Simulation summary

* Ba3In4O9 (R32): DFT (r2SCAN) average Bader charge of Ba 1.56 e, average Bader charge of In 1.91 e, average Bader charge of O -1.37 e